Calculated properties

At the r²SCAN+rVV10 level, the etch step *In + *OH + HF(g) → *In-F + H2O(g) (HF turning OH into H2O, with its F going to In; once the site has reacted with 1 HF) on bare amorphous InGaZnO4 (1.16 nm² cell) (remark: one patch of a glass that a learned potential made) shows a In-F distance at the transition state (a bond that the reaction forms) of 2.18 Å, a O-H distance at the transition state (a bond that the reaction forms) of 1.28 Å, a F-H distance at the transition state (a bond that the reaction breaks) of 1.08 Å, a O-In distance at the transition state (a bond that the reaction breaks) of 2.57 Å, a O-Ga distance at the transition state (a bond that the reaction breaks) of 1.88 Å and a lower bound on the transition state's imaginary frequency of 123 cm-1.